Simulation summary

Compound, Space group, Method, Volume [Å³/atom]
monoclinic SrSi4O9, No. 4, DFT-r2SCAN, 14
monoclinic cobalt manganese oxide (Co3Mn4O14), No. 9, r²SCAN+U, 11
tetragonal Ti6C2O, No. 136, DFT-r2SCAN, 13
rhombohedral hafnium cadmium boride (HfCdB), No. 166, DFT-r2SCAN, 16